With HSEsol, we obtain for the (100) tetragonal SrCoSi surface [P4/nmm, tetragonal] (film thickness 9.7 Å) a calculated electronic band gap of 0.00 eV. With PET-OMAD-S (machine-learned potential), we obtain for the (111) cubic WRh3 surface [Pm-3m, cubic] (film thickness 11.0 Å) an E_surf of 2.30 J m-2. With DFT (r2SCAN), we obtain for tetragonal Sr2Pt4NiGe3 [P-4m2, tetragonal] a length of lattice vector a of 4.361 Å and a lattice parameter c of 10.07 Å. With PBEsol+DMFT, we obtain for Ta2VO6 [P42/mnm] (remark: not the ground state) a long-time d-shell moment in the paramagnet (maximum over sites) of 2.895 μ_B and a largest instantaneous d-shell magnetic moment of 2.996 μ_B. Calculations on a neutral iodine-on-gold antisite in rhombohedral Ba2AuO2I [R-3m, rhombohedral] (vs. pure elements, 24 atoms/cell) with DFT (PBEsol) yield a formation enthalpy of -0.76 eV. With HSE06+D3(BJ), we obtain for oxygen on the fluorine site (next to 1 As) in monoclinic CuAsF5 [C2/c, monoclinic] (1 out of 20) (remark: not the ground state; doubtful) a calculated largest eigenvalue gap in the neighborhood of the Fermi level of 1.828 eV. Calculations on the (100) tetragonal RbK2NbO4 surface [I-42m, tetragonal] (film thickness 14.8 Å) with DFT (PBEsol) yield an ionization potential (IP) of 5.05 eV. Calculations on the (100) monoclinic CoCuAl surface [P21/m, monoclinic] (film thickness 3.8 Å) with r²SCAN+rVV10 yield a work function of 4.46 eV.